First-principles data

Ti4AlBN2 (P63/mmc), (10-10) surface
functional: r2SCAN
E$_{surf}$: 1.85 J m⁻²

YNi$_4$In$_6$ (P$\bar{6}$m2)
functional: r2SCAN
magnetic moment: 0.00 μB per atom

HfZr$_2$O (Pnna)
functional: r2SCAN
theoretical density: 8.79 g/cm3
formation energy with respect to competing phases: 21 meV atom⁻¹
cohesion energy: 6.63 eV atom⁻¹
density of states at the Fermi level: 0.42 per eV per atom

Ga2Ge4O10(O2) (P-1)
functional: r2SCAN+rVV10
G: 36 GPa
Young's modulus E: 88 GPa

Ba$_2$PdSn$_3$ (P6/mmm)
functional: r2SCAN
magnetic moment: 0.00 μB per atom

Cu$_7$Ag (P4/mmm)
functional: r2SCAN
atomic volume: 12.2 Å3/atom

Sr$_2$Si$_5$N$_8$ (Pmn2$_1$)
functional: the Bethe-Salpeter equation (on r2SCAN's bands, from G0W0's gap)
calculated lowest dipole-allowed excitonic transition energy (using the G_0W_0 gap): 5.09 eV

Sr4SnN4 (P-1)
functional: r2SCAN
theoretical density: 5.01 g/cm3
formation energy with respect to competing phases: 30 meV atom⁻¹
cohesion energy: 3.98 eV atom⁻¹

CaCd$_2$ZnSe$_4$ (I$\bar{4}$)
functional: Boltzmann equation in r2SCAN+rVV10
proportion of κ$_L$ due to wave-like phonon tunnelling at 300 K (Boltzmann equation, r2SCAN): 6.04 %
maximum-to-minimum directional phonon thermal conductivity ratio at 300 K from vdW-corrected r²SCAN: 1.29
κ$_{lat}$ along the lowest-conductivity axis (T = 300 K, r2SCAN+rVV10): 1.63 W/m·K
mean relative phonon linewidth at 300 K (dispersion-corrected r2SCAN): 2.4 %
orientation-averaged phonon thermal conductivity at 300 K from r²SCAN Boltzmann transport calculations: 1.95 W/m·K

ThAgSn2 (I4/mmm)
functional: the Boltzmann equation for a metal (r2SCAN, scaled by Ziman's formula, with PBEsol's spin-orbit correction)
phonon-limited resistivity at 77 K from the Ziman formula (r2SCAN, including any spin-orbit correction): 8.91 uOhm cm

Y$_4$Co$_3$Cu (Pmm2)
functional: r2SCAN
bulk modulus B$_0$: 68 GPa

Pd2SbTe (P-6m2)
functional: Meep, on r2SCAN+rVV10
contrast for dense lines and spaces on the mask: 94.2 %
two-pitch best-focus delta of the mask: 10.2 nm

Hf4PdC3 (P63/mmc), temperature: 500
functional: r2SCAN
relative weight of four-phonon processes in the scattering of heat-conducting phonons at 500 K (r2SCAN Boltzmann transport): 8.9 %
cutoff MFP giving half of the total lattice thermal conductivity at 500 K by the BTE with the r2SCAN meta-GGA: 11.6 nm

UAl (Pmma)
functional: r2SCAN, with a core hole
mean Al 2p3/2 core-level binding energy from core-hole calculations: 72.11 eV
site-to-site spread in Al 2p3/2 binding energy (max − min): 0.00 eV

Li$_2$NiO$_2$F (C2/m)
functional: r2SCAN+U
bulk modulus B$_0$: 114 GPa

Mg4HgS5 (R-3m)
functional: G0W0 with spin-orbit coupling
calculated electronic band gap: 2.07 eV